Calculated properties

| Crystal | Case | Method | Remark | Binding energy E_b of the iridium 4f7/2 level with respect to the Fermi energy after calibration to one experimental line [eV] | Ir 4f7/2 BE shift from the substrate signal [eV] |
|---|---|---|---|---|---|
| Ir(111)-(2×2) with 0.25 ML of O in fcc sites | surface Ir atom (bonded to 9 Ir, and to O of the adsorbate; 1.2 Å below the adsorbate-free surface's top heavy atom; one of 2 alike) beside reacted EtCOOH (split into C3H5O (on Ir and O) and OH (on Ir)), coverage 0.98 × 10¹⁴ cm⁻² | PBEsol ΔSCF on r2SCAN+rVV10 geometries | its lab check passed, but had no case like this; other products may be lower | 60.77 | -0.04 |